Computed values

Calculations on a vacancy–aluminum defect pair (VO–AlHf) in monoclinic hafnium oxide (charge +1, on the O site with 3 Hf at 2.04 to 2.14 Å, atom: O with 1 Al at 1.91 Å and 2 Hf at 2.04 to 2.07 Å, 1.9 Å from the defect) with r2SCAN yield a net Bader charge on O in the ground state of -1.40 e and a defect-induced change in the Bader charge on oxygen of -0.11 e. Calculations on the gas-phase ion-pair dissociation e⁻ + LaCl<sub>2</sub>I → LaClI⁺ + Cl⁻ + e⁻ with r2SCAN-D4//ωB97X-D3(BJ) (remark: not checked against measurements) yield a 0 K thermochemical threshold energy of 7.63 eV. Calculations on α-PbO<sub>2</sub>-like TiO<sub>2</sub> with Si occupying 2 of the Ti sites in 8 formula units (one quasi-random cell, stress-free, space group Pc) with HSE06 on r2SCAN+rVV10 geometries (remark: not checked against measurements; the α-PbO2-type cell's phonons weren't tested) yield a calculated bandgap energy of 4.00 eV. With RPBE//rev-vdW-DF2, we obtain for SiH<sub>3</sub>SiH<sub>2</sub> on Ru(0001) in the presence of preadsorbed acac (1.9 ligands/nm²) (1.59 nm² cell, acac: acetylacetonate) (remark: the same calculation in rev-vdW-DF2 missed its lab check on clean surfaces; an adsorbate has partly split; an adsorbed state may be short-lived; the clean surface's cell may differ in width) a weakening of adsorption relative to the clean surface (positive if weaker) of 0.45 eV. Calculations on the reaction PCl3 → PCl2* + Cl* on Ge(100)-(2×1):H with one H per dimer atom (A = 1.28 nm², P = 10 Pa) with transition-state theory on optB88-vdW//r2SCAN+rVV10 (remark: r2SCAN+rVV10 missed its lab check on sticking probabilities; a lower path may exist; a structure isn't fully relaxed; other bonds change too; the saddle may be that of another motion; with estimated vibrations) yield a base-10 logarithm of the unimolecular rate constant from the adsorbed state in s⁻¹ at 250 °C of -4.4. With rev-vdW-DF2, we obtain for the dissociation of adsorbed PF<sub>2</sub> into adsorbed PF and F on Mo(110) (remark: this method missed its lab check) an energy barrier for the surface reaction from the adsorbed initial state of 0.02 eV. Calculations on the gas-phase ion-pair formation e⁻ + Si(NEt2)(OMe)3 → Si(NEt2)(OMe)2⁺ + OCH3⁻ + e⁻ with PBE0-D3(BJ)//ωB97X-D3(BJ) (remark: not checked against measurements) yield a 0 K thermochemical threshold energy of 9.16 eV. Calculations on the reaction HfCl4 → HfCl3* + Cl* at a full inhibitor layer of aniline (bound by aniline + OH* → C6H6N* + H2O; 3.6 per nm²), less one molecule per cell, on wurtzite CoO(0001) with 5.7 bridging OH per nm² (a model of cobalt's native oxide) (1.40 nm² cell) with r2SCAN+rVV10 (remark: not checked against measurements) yield a transition-state energy referenced to the reactants at infinite separation of -2.46 eV, an activation barrier relative to the adsorbed state of 0.29 eV, a ΔE‡ shift of the TS level by the inhibitor (inhibited − uninhibited, best site on each) of 0.31 eV and an adsorbed-product state energy with respect to the isolated reactants of -2.54 eV. With scalar-relativistic ωB97M-V, we obtain for an isolated pair of neutral Cd and Re atoms (lowest electronic state found, relative to the separate atoms) (remark: not checked against measurements; lacks spin-orbit coupling, which matters here) a V(r = 1.8 Å) of 11.31 eV, a V(r = 2 Å) of 5.475 eV, a V(r = 2.2 Å) of 2.495 eV, a V(r = 2.4 Å) of 1.093 eV, a V(r = 2.6 Å) of 0.438 eV and a V(r = 2.8 Å) of 0.131 eV. Calculations on a free-standing (001) nanosheet of β-Ga<sub>2</sub>O<sub>3</sub> (C2/m) containing 6 layers of cations (indexed on a 12.2 × 3.0 × 5.8 Å cell, 2×1 cell, with 1 × (O replaced by 2 Cl) on each face per 37 Å² cell) with r2SCAN on r2SCAN+rVV10 geometries (remark: not checked against measurements) yield an E<sub>surf</sub> (mean of both faces, relative to the crystal and free HCl and H2O at 0 K) of 0.78 J/m2, an energy relative to the bulk β (C2/m) phase and free HCl and H2O at 0 K of 150.5 meV per cation, an energy of the exchange reaction between the bare film and HCl, evolving H<sub>2</sub>O, per O replaced by 2 Cl (negative if exothermic) of -1.945 eV and a magnitude of the vacuum potential step across the slab of 0.00 eV. With r2SCAN-D4//ωB97X-D3(BJ), we obtain for the gas-phase dissociative ionization e⁻ + SbH(NHMe)2 → Sb(NHMe)2 + H⁺ + 2 e⁻ (remark: not checked against measurements) a 0 K thermochemical threshold energy of 16.24 eV. Calculations on tantalum hopping between interstitial positions in c-silicon (path: the lowest for long-range travel, charge +1) with r2SCAN (remark: this method missed its lab check) yield an activation volume for migration (positive when the barrier increases with pressure) of 13.0 Å³, a strain derivative of the migration barrier for biaxial strain in the (001) plane (tensile positive), minimum over orientations of -130 meV/%, a strain derivative of the migration barrier for biaxial strain in the (001) plane (tensile positive), maximum over orientations of -80 meV/%, a minimum strain derivative of the migration barrier over orientations, uniaxial stress along [110] (tensile strain positive) of -105 meV/% and an upper limit over orientations of the slope of hopping barrier versus tensile strain, uniaxial loading along [110] of 13 meV/%. Calculations on randomly distributed O interstitials in CoSi<sub>2</sub> (cobalt disilicide) in Fm-3m (N<sub>defects</sub>/N<sub>sites</sub> = 5.8/100) with r2SCAN on PBEsol geometries (remark: not fully relaxed) yield an estimated relative weight of Co states in the Fermi-level PDOS of 77 %, an estimated relative weight of Si states in the Fermi-level PDOS of 21 % and an estimated relative weight of O states in the Fermi-level PDOS of 2 %. With DD-r2SCAN, we obtain for rhodium in an interstitial position (Rh<sub>i</sub>) in hexagonal gallium nitride (total spin moment of 2 μB in the +1 charge state and 1 μB in the 0 charge state) (remark: such values missed their lab check) a structural relaxation energy of the q = +1 state from the atomic positions of the q = 0 state of 0.92 eV. With HSE06, we obtain for C substituting for S in free-standing monolayer 1T-SnS<sub>2</sub> (remark: such values missed their lab check) a trap level E<sub>t</sub> − E<sub>v</sub> (−/0) of 1.87 eV, a trap depth E<sub>c</sub> − E<sub>t</sub> (−/0) of 0.65 eV and an ε(0/-1) − E<sub>vac</sub> of -5.57 eV. Calculations on a single rhodium adatom on a bare TaC(100) surface with transition-state theory on RPBE with r2SCAN+rVV10's prefactor (remark: the same calculation in r2SCAN+rVV10 missed its lab check on barriers) yield a surface-diffusion hop rate per path, lowest-barrier direction, 25 °C of 60000 s⁻¹, a surface-diffusion hop rate per path, lowest-barrier direction, 100 °C of 1.4e+06 s⁻¹, a surface-diffusion hop rate per path, lowest-barrier direction, 250 °C of 5.3e+07 s⁻¹ and a surface-diffusion hop rate per path, lowest-barrier direction, 400 °C of 3.9e+08 s⁻¹.